With r2SCAN, we obtain for Nb2Zr6O17 in C2 a density of 6.18 g/cm³, an energy above competing phases of 20 meV/atom and a cohesive energy of 7.30 eV/atom.
With r²SCAN+rVV10, we obtain for CaGaAlTe4 in I-4 a density of 4.62 g/cm³, an energy above competing phases of 71 meV/atom and a cohesive energy of 3.52 eV/atom.
With r2SCAN, we obtain for Ga11ZnN12H in P31m (no spin) a density of 5.91 g/cm³ and a cohesive energy of 4.24 eV/atom.
Calculations on K3Cu3W2S7 in P21 with r2SCAN yield a density of 3.89 g/cm³, an energy above competing phases of 27 meV/atom and a cohesive energy of 4.26 eV/atom.
Calculations on Al2Mg2Ca3Li2N6 in P21/c with r²SCAN+rVV10 yield a density of 2.98 g/cm³, an energy above competing phases of -3 meV/atom and a cohesive energy of 4.51 eV/atom.
Calculations on Al7Ni4Se2 in P-3m1 with r2SCAN yield a density of 4.49 g/cm³, an energy above competing phases of 126 meV/atom, a cohesive energy of 4.37 eV/atom and a states at Fermi level of 0.36 per eV per atom.
Calculations on KNa2Cu2AgP2 in P-3m1 with r2SCAN yield a density of 3.81 g/cm³, an energy above competing phases of 13 meV/atom and a cohesive energy of 2.96 eV/atom.
With PBEsol, we obtain for Hf7N7Te3 in P-6m2 a density of 10.72 g/cm³, an energy above competing phases of 64 meV/atom and a states at Fermi level of 0.18 per eV per atom.
With r2SCAN, we obtain for TaAlBa2O6 in Fm-3m a density of 7.58 g/cm³, an energy above competing phases of 0 meV/atom and a cohesive energy of 6.57 eV/atom.
Calculations on BiW3Ta in P4/nmm with r²SCAN+rVV10 yield a density of 16.25 g/cm³, an energy above competing phases of 157 meV/atom, a cohesive energy of 7.14 eV/atom and a states at Fermi level of 0.43 per eV per atom.
With r2SCAN, we obtain for Pb2Pt6Si in P-62m a density of 16.94 g/cm³, an energy above competing phases of 172 meV/atom, a cohesive energy of 5.17 eV/atom and a states at Fermi level of 0.23 per eV per atom.
Calculations on Nb3S2 in I4/mmm with r²SCAN+D4 yield a density of 6.49 g/cm³, an energy above competing phases of 70 meV/atom and a states at Fermi level of 0.37 per eV per atom.
Calculations on Al7ZnMgLi3Sb4Te8 in P1 with r²SCAN+rVV10 yield a density of 4.22 g/cm³, an energy above competing phases of 19 meV/atom and a cohesive energy of 3.35 eV/atom.
Calculations on GaIrGe in R-3m with PBEsol yield a density of 10.88 g/cm³, an energy above competing phases of 140 meV/atom and a states at Fermi level of 0.55 per eV per atom.
Calculations on TaZn2Ga in P4/mmm with r2SCAN yield a density of 10.67 g/cm³, an energy above competing phases of -4 meV/atom, a cohesive energy of 3.62 eV/atom and a states at Fermi level of 0.18 per eV per atom.
Calculations on Hf5Pd3 in P63/mcm with r2SCAN yield a density of 13.01 g/cm³, an energy above competing phases of 120 meV/atom, a cohesive energy of 5.95 eV/atom and a states at Fermi level of 1.04 per eV per atom.
With r2SCAN, we obtain for WNiSi in Pnma a density of 11.95 g/cm³, an energy above competing phases of 67 meV/atom, a cohesive energy of 6.12 eV/atom and a states at Fermi level of 0.31 per eV per atom.
Calculations on Hg2Cu3I7 in C2221 with r²SCAN+rVV10 yield a density of 6.18 g/cm³, an energy above competing phases of 14 meV/atom and a cohesive energy of 2.25 eV/atom.
With PBE0, we obtain for Zr12Sn2TcSiO32 in Fmm2 a density of 6.18 g/cm³ and an energy above competing phases of 71 meV/atom.
Calculations on Cd in Fm-3m with r2SCAN yield a density of 8.60 g/cm³, a cohesive energy of 1.05 eV/atom and a states at Fermi level of 0.342 per eV per atom. As measured, Cd (P63/mmc) has a cohesive energy of 112.2 kJ/mol (sublimation enthalpy at 298 K). As measured, Cd (hexagonal, P63/mmc) has a density of 8.65 g/cm³ (298 K).
With r2SCAN, we obtain for NiHfSb in P63/mmc (no spin) a density of 10.97 g/cm³, a cohesive energy of 5.09 eV/atom and a states at Fermi level of 0.202 per eV per atom.
With r2SCAN, we obtain for Ti9CsC6O6 in C2/m a density of 4.21 g/cm³, an energy above competing phases of 35 meV/atom, a cohesive energy of 6.73 eV/atom and a states at Fermi level of 0.13 per eV per atom.
With r2SCAN, we obtain for RuVB2O6 in R-3 a density of 4.95 g/cm³, an energy above competing phases of 50 meV/atom and a cohesive energy of 6.23 eV/atom.
With r2SCAN, we obtain for W2CuN3 in P63/mmc a density of 12.17 g/cm³, an energy above competing phases of 59 meV/atom, a cohesive energy of 6.11 eV/atom and a states at Fermi level of 0.26 per eV per atom.